Computed values

MnFe₂PtGe₂ [#156], cell parameters taken from MnFe₂NiGe₂ by DFT-PBE => density of electronic states g(E) within roughly 0.2 eV on either side of the Fermi level 0.504 states/eV per atom, DOS spin polarization near E_F 44.21 %, largest atomic spin magnetic moment 3.108 μB
W₄FeNiB₄ [#12], -1.5% biaxial strain parallel to (100) by DFT-PBE => density of electronic states g(E) within roughly 0.2 eV on either side of the Fermi level 0.377 states/eV per atom
1T-TaSe₂ by DFT (LDA) => density of electronic states g(E) within roughly 0.2 eV on either side of the Fermi level 0.474 states/eV per atom, average electron speed at the Fermi level 5.908 10⁵ m/s
Ga2AsSb [R3m] by DFT-r2SCAN => density of electronic states g(E) within roughly 0.2 eV on either side of the Fermi level 0.018 states/eV per atom